Relaxed structures from a DFT study of In on Ge's site at the perfect screw dislocation in Ge (Fd-3m)

They can include metastable forms and reference structures, such as a clean host or a free molecule. Learned potentials proposed many of the starting structures, and made any amorphous part.

The defect in the dipole's cell (Ge575In, charge -1), relaxed in r2SCAN:
576
Lattice="21.2816 -19.7002 2.0054 20.7081 19.7002 -2.014 0 0 16.0607" pbc="T T T"
Ge 30.157 10.251 -1.003
Ge 27.828 9.477 -0.773
Ge 13.869 6.905 -0.659
Ge 13.882 9.363 -0.724
Ge 25.521 6.193 -0.561
Ge 16.196 10.206 -0.584
Ge 23.175 10.286 -0.567
Ge 25.488 13.588 -0.606
Ge 18.555 6.14 -0.488
Ge 20.869 6.984 -0.477
Ge 20.858 9.444 -0.522
Ge 16.19 12.667 -0.549
Ge 23.167 12.747 -0.514
Ge 18.504 13.507 -0.472
Ge 18.587 3.683 -0.342
Ge 18.479 15.965 -0.336
Ge 20.784 16.82 -0.314
Ge 20.72 19.275 -0.057
Ge 16.442 0.395 -0.031
Ge 40.815 0.406 0.003
Ge 14.188 -0.47 0.05
Ge 5.839 0.472 0.084
Ge 30.068 0.549 0.288
Ge 25.749 -3.666 0.411
Ge 14.111 -2.935 0.374
Ge 5.715 2.922 0.373
Ge 36.075 3.626 0.4
Ge 33.76 2.759 0.523
Ge 28.068 -2.818 0.557
Ge 8.049 3.67 0.628
Ge 11.822 -6.294 0.748
Ge 11.833 -3.874 0.669
Ge 8.046 6.15 0.732
Ge 30.463 -6.971 0.871
Ge 31.349 6.969 0.879
Ge 31.345 9.431 0.947
Ge 10.373 9.421 1.005
Ge 9.469 -6.988 1.084
Ge 10.361 6.953 1.09
Ge 32.777 -6.168 1.23
Ge 28.996 6.276 1.215
Ge 12.706 10.194 1.233
Ge 32.776 -3.688 1.333
Ge 28.985 3.857 1.294
Ge 26.673 10.288 1.288
Ge 26.674 12.756 1.348
Ge 7.064 -2.775 1.439
Ge 12.753 2.801 1.406
Ge 15.051 6.111 1.4
Ge 17.366 9.403 1.443
Ge 24.348 9.471 1.424
Ge 15.015 13.483 1.446
Ge 22.042 6.168 1.538
Ge 17.372 6.944 1.493
Ge 24.357 7.012 1.457
Ge 19.681 10.244 1.485
Ge 19.67 12.702 1.53
Ge 21.983 13.546 1.519
Ge 4.75 -3.644 1.564
Ge 35.108 -2.938 1.588
Ge 26.707 2.919 1.588
Ge 15.07 3.651 1.553
Ge 10.754 -0.566 1.674
Ge 19.76 2.859 1.702
Ge 22.067 3.709 1.678
Ge 21.95 16.003 1.664
Ge 34.986 -0.489 1.877
Ge 26.631 0.454 1.911
Ge 17.536 -0.441 2.032
Ge 24.374 -0.4 1.994
Ge 2.299 0.423 1.979
Ge 12.97 0.372 1.965
Ge 19.841 0.405 1.983
Ge 37.304 0.376 1.985
Ge 6.973 -0.34 2.115
Ge 20.042 -16.838 2.275
Ge 22.349 -15.984 2.299
Ge 22.233 -3.702 2.304
Ge 17.587 -2.893 2.27
Ge 24.539 -2.847 2.349
Ge 22.317 -13.523 2.44
Ge 19.949 -7 2.44
Ge 15.284 -3.753 2.381
Ge 37.259 2.825 2.356
Ge 4.544 3.742 2.386
Ge 17.659 -12.763 2.478
Ge 24.634 -12.684 2.513
Ge 17.644 -10.3 2.529
Ge 19.968 -9.463 2.468
Ge 15.297 -6.211 2.523
Ge 22.267 -6.16 2.452
Ge 15.337 -13.605 2.569
Ge 24.63 -10.222 2.553
Ge 26.954 -6.923 2.623
Ge 10.624 -2.891 2.615
Ge 12.967 -9.498 2.728
Ge 26.952 -9.382 2.687
Ge 12.985 -7.046 2.74
Ge 29.31 -3.654 2.694
Ge 32.545 3.639 2.66
Ge 29.293 -6.129 2.815
Ge 9.199 3.008 2.764
Ge 32.546 6.108 2.804
Ge 30.096 0.593 2.93
Ge 9.102 0.598 3.048
Ge 30.172 10.265 3.018
Ge 33.984 -7.053 3.235
Ge 8.298 -6.13 3.164
Ge 30.195 3.002 3.215
Ge 11.549 6.116 3.171
Ge 8.314 -3.655 3.284
Ge 11.552 3.645 3.315
Ge 27.845 7.018 3.288
Ge 13.867 9.401 3.299
Ge 27.843 9.479 3.273
Ge 31.62 -2.893 3.362
Ge 13.872 6.936 3.365
Ge 16.193 10.215 3.433
Ge 23.171 10.277 3.447
Ge 25.484 13.575 3.397
Ge 18.547 6.131 3.525
Ge 25.523 6.201 3.462
Ge 20.863 6.976 3.534
Ge 20.855 9.435 3.49
Ge 16.182 12.674 3.467
Ge 23.165 12.737 3.497
Ge 18.497 13.516 3.546
Ge 36.283 -3.76 3.591
Ge 3.547 -2.84 3.633
Ge 16.262 2.821 3.62
Ge 25.54 3.743 3.59
Ge 38.59 -2.915 3.694
Ge 23.236 2.893 3.708
Ge 18.576 3.671 3.67
Ge 18.471 15.976 3.685
Ge 20.777 16.826 3.708
Ge 38.536 -0.458 3.934
Ge 27.968 -0.345 3.863
Ge 3.38 -0.397 3.986
Ge 21.005 -0.421 4.022
Ge 16.309 0.375 3.991
Ge 23.287 0.44 3.99
Ge 33.966 0.371 4.013
Ge 40.836 0.399 3.987
Ge 20.695 19.28 3.988
Ge 13.99 -0.489 4.1
Ge 5.636 0.46 4.067
Ge 23.53 -16.831 4.265
Ge 18.865 -16.026 4.319
Ge 18.753 -3.709 4.289
Ge 21.068 -2.876 4.28
Ge 31.751 -0.568 4.303
Ge 18.779 -6.156 4.426
Ge 25.741 -3.644 4.424
Ge 14.113 -2.937 4.389
Ge 5.71 2.923 4.391
Ge 36.069 3.647 4.43
Ge 18.835 -13.564 4.465
Ge 25.803 -13.499 4.527
Ge 21.152 -12.715 4.462
Ge 21.12 -10.246 4.475
Ge 16.447 -9.492 4.541
Ge 23.454 -9.422 4.549
Ge 16.473 -7.029 4.514
Ge 23.45 -6.958 4.488
Ge 28.058 -2.779 4.541
Ge 14.165 -12.788 4.627
Ge 25.771 -6.112 4.584
Ge 11.78 -3.688 4.644
Ge 33.751 2.801 4.571
Ge 28.128 -12.687 4.694
Ge 14.14 -10.332 4.681
Ge 28.155 -10.229 4.698
Ge 11.781 -6.168 4.749
Ge 7.99 3.861 4.685
Ge 8 6.282 4.764
Ge 30.469 -6.986 4.892
Ge 31.358 6.951 4.883
Ge 30.476 -9.447 4.958
Ge 10.37 9.43 5.027
Ge 31.355 9.418 4.961
Ge 9.466 -6.968 5.11
Ge 10.356 6.969 5.1
Ge 32.822 -6.299 5.228
Ge 29.043 6.15 5.244
Ge 32.83 -3.88 5.307
Ge 29.044 3.671 5.349
Ge 12.697 10.213 5.283
Ge 26.658 10.313 5.3
Ge 7.075 -2.817 5.421
Ge 15.05 6.093 5.412
Ge 24.343 9.471 5.44
Ge 26.658 12.768 5.368
Ge 12.763 2.761 5.452
Ge 17.37 6.937 5.509
Ge 24.348 7.011 5.474
Ge 17.364 9.399 5.456
Ge 19.683 10.242 5.498
Ge 19.674 12.702 5.541
Ge 15.016 13.484 5.472
Ge 21.99 13.549 5.531
Ge 4.757 -3.665 5.565
Ge 35.107 -2.947 5.6
Ge 26.711 2.921 5.604
Ge 15.079 3.626 5.571
Ge 22.033 6.171 5.552
Ge 9.072 0.551 5.689
Ge 19.753 2.858 5.713
Ge 22.059 3.713 5.689
Ge 21.962 16.009 5.674
Ge 35.18 -0.487 5.925
Ge 26.832 0.474 5.891
Ge 17.534 -0.455 6.004
Ge 6.856 -0.388 5.98
Ge 24.513 -0.39 6.002
Ge 19.818 0.402 5.971
Ge 37.436 0.359 6.005
Ge 12.854 0.326 6.129
Ge 2.29 0.433 6.058
Ge 20.048 -16.85 6.284
Ge 22.365 -16.023 6.286
Ge 22.247 -3.696 6.324
Ge 17.588 -2.909 6.286
Ge 22.329 -13.578 6.443
Ge 19.921 -9.411 6.424
Ge 19.94 -6.975 6.426
Ge 15.283 -3.762 6.401
Ge 24.559 -2.835 6.375
Ge 37.265 2.797 6.361
Ge 4.538 3.742 6.4
Ge 17.668 -12.747 6.501
Ge 24.633 -12.684 6.529
Ge 17.636 -10.28 6.514
Ge 15.303 -6.22 6.53
Ge 22.273 -6.157 6.474
Ge 15.35 -13.59 6.597
Ge 24.669 -10.218 6.563
Ge 26.953 -6.952 6.631
Ge 9.2 2.875 6.63
Ge 12.976 -9.498 6.72
Ge 26.987 -9.421 6.674
Ge 12.98 -7.037 6.705
Ge 29.271 -3.66 6.679
Ge 32.511 3.642 6.709
Ge 29.275 -6.132 6.821
Ge 10.628 -3.021 6.778
Ge 32.529 6.116 6.829
Ge 31.72 -0.614 6.945
Ge 30.17 10.25 7.026
Ge 10.725 -0.612 7.062
Ge 8.278 -6.127 7.189
Ge 31.623 -3.024 7.228
Ge 11.528 6.11 7.178
Ge 33.977 -7.03 7.303
Ge 8.276 -3.658 7.332
Ge 11.511 3.636 7.298
Ge 27.835 7.027 7.251
Ge 13.874 9.363 7.307
Ge 27.837 9.478 7.256
Ge 30.203 2.881 7.378
Ge 13.867 6.905 7.372
Ge 16.191 10.206 7.448
Ge 25.489 13.587 7.425
Ge 18.554 6.139 7.543
Ge 25.523 6.193 7.469
Ge 20.858 9.442 7.508
Ge 23.175 10.285 7.464
Ge 16.188 12.667 7.482
Ge 23.167 12.746 7.516
Ge 36.279 -3.759 7.604
Ge 3.569 -2.845 7.638
Ge 16.28 2.829 7.645
Ge 25.535 3.737 7.609
Ge 20.868 6.983 7.553
Ge 18.503 13.507 7.559
Ge 38.583 -2.912 7.722
Ge 23.228 2.891 7.714
Ge 18.587 3.681 7.689
Ge 18.478 15.964 7.696
Ge 20.784 16.82 7.719
Ge 33.849 0.323 7.876
Ge 38.532 -0.459 8.004
Ge 3.522 -0.398 8.008
Ge 20.98 -0.425 8.01
Ge 27.859 -0.377 8.026
Ge 16.447 0.383 7.999
Ge 23.281 0.434 7.955
Ge 40.814 0.403 8.034
Ge 20.719 19.274 7.975
Ge 14.19 -0.474 8.08
Ge 5.838 0.472 8.116
Ge 23.514 -16.811 8.303
Ge 18.851 -16.047 8.327
Ge 18.755 -3.734 8.316
Ge 21.061 -2.88 8.29
Ge 30.073 0.558 8.318
Ge 25.768 -3.643 8.442
Ge 14.117 -2.939 8.404
Ge 5.713 2.921 8.403
Ge 36.072 3.624 8.43
Ge 18.842 -13.602 8.472
Ge 25.806 -13.498 8.546
Ge 21.156 -12.827 8.45
In 21.149 -10.261 8.508
Ge 16.47 -7.032 8.535
Ge 23.489 -6.947 8.501
Ge 18.788 -6.194 8.456
Ge 14.153 -12.773 8.644
Ge 16.483 -9.493 8.567
Ge 23.564 -9.384 8.563
Ge 25.789 -6.095 8.596
Ge 28.081 -2.8 8.589
Ge 33.759 2.758 8.554
Ge 14.153 -10.303 8.705
Ge 11.837 -3.877 8.698
Ge 8.046 3.672 8.66
Ge 28.121 -12.662 8.763
Ge 28.131 -10.207 8.756
Ge 11.828 -6.297 8.777
Ge 8.045 6.152 8.763
Ge 30.463 -6.97 8.902
Ge 31.351 6.97 8.908
Ge 30.467 -9.439 8.981
Ge 10.364 9.421 9.041
Ge 31.358 9.432 8.981
Ge 9.473 -6.989 9.114
Ge 10.36 6.953 9.122
Ge 28.998 6.278 9.246
Ge 32.777 -6.167 9.26
Ge 28.987 3.859 9.325
Ge 12.7 10.195 9.267
Ge 26.676 10.286 9.316
Ge 32.776 -3.687 9.364
Ge 12.752 2.799 9.435
Ge 15.05 6.109 9.429
Ge 26.676 12.754 9.377
Ge 7.064 -2.776 9.47
Ge 17.371 6.943 9.523
Ge 24.357 7.011 9.487
Ge 17.363 9.402 9.472
Ge 24.349 9.47 9.453
Ge 19.68 10.243 9.515
Ge 15.014 13.485 9.477
Ge 21.983 13.544 9.55
Ge 4.751 -3.646 9.594
Ge 35.109 -2.937 9.618
Ge 26.708 2.92 9.619
Ge 15.07 3.648 9.582
Ge 22.042 6.167 9.568
Ge 19.669 12.701 9.561
Ge 10.754 -0.568 9.704
Ge 19.761 2.856 9.732
Ge 22.067 3.707 9.708
Ge 21.951 16.001 9.695
Ge 34.986 -0.488 9.907
Ge 26.632 0.456 9.941
Ge 24.374 -0.399 10.025
Ge 2.298 0.421 10.026
Ge 12.971 0.37 9.994
Ge 19.842 0.403 10.012
Ge 37.304 0.376 10.014
Ge 17.539 -0.452 10.067
Ge 6.974 -0.341 10.146
Ge 20.043 -16.842 10.302
Ge 22.36 -16.009 10.347
Ge 22.233 -3.71 10.334
Ge 17.595 -2.908 10.308
Ge 15.288 -3.757 10.414
Ge 24.538 -2.846 10.377
Ge 37.259 2.825 10.384
Ge 4.545 3.741 10.419
Ge 22.32 -13.563 10.46
Ge 17.663 -12.759 10.501
Ge 24.627 -12.678 10.537
Ge 19.934 -6.994 10.501
Ge 22.264 -6.169 10.474
Ge 15.343 -13.604 10.598
Ge 17.622 -10.291 10.591
Ge 24.678 -10.209 10.58
Ge 19.908 -9.433 10.593
Ge 15.303 -6.214 10.553
Ge 10.626 -2.894 10.644
Ge 26.984 -9.38 10.738
Ge 26.962 -6.92 10.652
Ge 29.316 -3.65 10.725
Ge 32.545 3.64 10.691
Ge 12.984 -9.499 10.765
Ge 12.989 -7.048 10.772
Ge 29.297 -6.124 10.847
Ge 9.2 3.007 10.793
Ge 32.545 6.109 10.835
Ge 30.098 0.595 10.961
Ge 30.172 10.264 11.047
Ge 9.103 0.597 11.078
Ge 8.3 -6.132 11.193
Ge 30.195 3.004 11.247
Ge 11.549 6.115 11.201
Ge 33.982 -7.051 11.266
Ge 8.316 -3.657 11.313
Ge 11.552 3.644 11.345
Ge 27.844 7.018 11.318
Ge 13.866 9.401 11.329
Ge 27.843 9.478 11.303
Ge 31.624 -2.889 11.395
Ge 13.872 6.935 11.394
Ge 25.486 13.57 11.426
Ge 25.522 6.201 11.493
Ge 20.854 9.434 11.519
Ge 16.192 10.215 11.463
Ge 23.171 10.275 11.476
Ge 16.182 12.674 11.497
Ge 23.166 12.735 11.527
Ge 36.283 -3.757 11.622
Ge 16.262 2.82 11.648
Ge 25.54 3.743 11.621
Ge 18.547 6.13 11.555
Ge 20.863 6.975 11.564
Ge 18.497 13.517 11.576
Ge 38.591 -2.911 11.725
Ge 3.549 -2.847 11.666
Ge 23.236 2.893 11.739
Ge 18.575 3.671 11.699
Ge 18.471 15.977 11.715
Ge 20.777 16.826 11.738
Ge 27.968 -0.344 11.893
Ge 38.537 -0.453 11.966
Ge 3.383 -0.406 12.022
Ge 16.308 0.374 12.019
Ge 23.287 0.44 12.021
Ge 33.968 0.373 12.043
Ge 40.839 0.403 12.019
Ge 20.696 19.28 12.018
Ge 13.989 -0.49 12.13
Ge 21.004 -0.421 12.052
Ge 5.637 0.458 12.098
Ge 23.53 -16.832 12.318
Ge 18.865 -16.025 12.345
Ge 18.754 -3.71 12.346
Ge 21.069 -2.876 12.308
Ge 31.753 -0.566 12.334
Ge 14.112 -2.938 12.418
Ge 5.713 2.922 12.422
Ge 18.836 -13.563 12.488
Ge 25.803 -13.499 12.545
Ge 21.152 -12.713 12.47
Ge 21.121 -10.245 12.545
Ge 23.45 -6.958 12.511
Ge 18.78 -6.159 12.482
Ge 25.741 -3.644 12.452
Ge 36.07 3.648 12.458
Ge 16.445 -9.491 12.597
Ge 23.455 -9.421 12.557
Ge 16.473 -7.028 12.553
Ge 25.771 -6.112 12.61
Ge 28.058 -2.779 12.57
Ge 33.751 2.802 12.602
Ge 14.164 -12.787 12.655
Ge 28.128 -12.687 12.727
Ge 14.14 -10.33 12.738
Ge 11.779 -3.689 12.674
Ge 7.993 3.859 12.717
Ge 28.155 -10.229 12.752
Ge 11.781 -6.168 12.779
Ge 8.001 6.279 12.794
Ge 30.471 -6.985 12.925
Ge 31.354 6.95 12.913
Ge 30.476 -9.447 13.005
Ge 31.343 9.418 12.997
Ge 9.466 -6.969 13.141
Ge 10.357 6.967 13.132
Ge 10.376 9.428 13.063
Ge 32.824 -6.296 13.261
Ge 32.834 -3.876 13.339
Ge 29.041 6.149 13.275
Ge 12.701 10.212 13.317
Ge 26.655 10.312 13.329
Ge 7.075 -2.819 13.45
Ge 29.042 3.67 13.38
Ge 15.05 6.094 13.441
Ge 26.658 12.767 13.399
Ge 12.763 2.761 13.482
Ge 17.371 6.937 13.538
Ge 24.347 7.011 13.505
Ge 17.366 9.399 13.485
Ge 24.341 9.471 13.469
Ge 19.684 10.242 13.527
Ge 15.017 13.486 13.502
Ge 4.76 -3.672 13.595
Ge 35.112 -2.938 13.632
Ge 26.709 2.919 13.635
Ge 15.079 3.627 13.599
Ge 22.033 6.172 13.582
Ge 19.675 12.702 13.57
Ge 21.991 13.548 13.56
Ge 9.073 0.55 13.719
Ge 19.752 2.859 13.744
Ge 22.058 3.714 13.719
Ge 21.962 16.008 13.703
Ge 26.832 0.47 13.922
Ge 35.188 -0.474 13.956
Ge 6.858 -0.389 14.009
Ge 17.53 -0.444 14.037
Ge 24.512 -0.392 14.033
Ge 19.817 0.405 14
Ge 37.446 0.378 14.037
Ge 2.289 0.435 14.087
Ge 12.853 0.326 14.158
Ge 20.049 -16.842 14.312
Ge 22.356 -15.994 14.337
Ge 17.579 -2.893 14.323
Ge 15.279 -3.757 14.434
Ge 22.244 -3.691 14.353
Ge 24.557 -2.838 14.404
Ge 37.281 2.823 14.39
Ge 4.54 3.742 14.431
Ge 22.324 -13.531 14.468
Ge 17.661 -12.752 14.523
Ge 19.971 -9.455 14.55
Ge 19.955 -6.992 14.489
Ge 22.274 -6.152 14.496
Ge 15.341 -13.591 14.626
Ge 24.64 -12.69 14.553
Ge 17.648 -10.291 14.576
Ge 24.629 -10.229 14.583
Ge 15.297 -6.216 14.562
Ge 26.959 -9.42 14.722
Ge 12.975 -7.035 14.738
Ge 26.949 -6.953 14.658
Ge 29.27 -3.662 14.707
Ge 9.203 2.873 14.661
Ge 32.508 3.638 14.739
Ge 12.96 -9.496 14.758
Ge 10.626 -3.021 14.808
Ge 29.273 -6.134 14.852
Ge 32.524 6.114 14.86
Ge 31.721 -0.614 14.976
Ge 10.725 -0.612 15.093
Ge 8.277 -6.127 15.219
Ge 11.53 6.108 15.209
Ge 33.978 -7.03 15.334
Ge 31.622 -3.025 15.26
Ge 11.513 3.635 15.329
Ge 27.833 7.027 15.282
Ge 8.275 -3.658 15.362
Ge 30.198 2.875 15.409
Ge 36.28 -3.757 15.635
Ge 25.534 3.736 15.639
Ge 3.57 -2.848 15.664
Ge 16.278 2.837 15.675
Ge 23.227 2.891 15.744
Ge 38.584 -2.909 15.752
Ge 33.85 0.324 15.907
Ge 38.533 -0.455 16.034
Ge 3.525 -0.402 16.032
Ge 20.979 -0.422 16.04
Ge 23.28 0.434 15.986
Ge 27.851 -0.39 16.058
Ge 23.514 -16.805 16.333
Ge 18.752 -3.721 16.345
Ge 21.06 -2.876 16.32
Ge 18.877 -16.018 16.358
Ge 18.842 -13.56 16.503
Ge 21.158 -12.72 16.491
Ge 21.141 -10.26 16.538
Ge 23.448 -6.963 16.53
Ge 18.781 -6.183 16.485
Ge 25.806 -13.499 16.576
Ge 16.47 -9.491 16.599
Ge 23.461 -9.423 16.582
Ge 16.464 -7.029 16.566
Ge 25.77 -6.129 16.625
Ge 14.148 -12.775 16.675
Ge 14.14 -10.305 16.737
Ge 28.121 -12.665 16.793
Ge 28.125 -10.21 16.785
Ge 30.465 -9.439 17.012
